First-principles data

band alignment (HSE06, as a correction to r2SCAN) run on pseudowollastonite-type SrGeO3 (C2/c), (10-1) surface finished: barrier height for electron injection from GaN (HSE06) = 0.37 eV, hole barrier height Φh from GaN (HSE06) = 1.72 eV, HSE06 barrier min(Φe, Φh) for injection from GaN at the most stable surface = 0.37 eV
band alignment (HSE06, as a correction to r2SCAN) run on two-layer pseudowollastonite (calcium metasilicate), (100)-oriented surface, against: GaN finished: barrier height for electron injection from GaN (HSE06) = 2.65 eV, hole barrier height Φh from GaN (HSE06) = 0.69 eV, lower of the HSE06 electron and hole injection barriers from GaN = 0.69 eV